Calculated properties

We ran DFT (r2SCAN) on Ca$_4$NiPt (C2/c, #15) and found that its magnetic moment at the Ni site is 0.20 μB.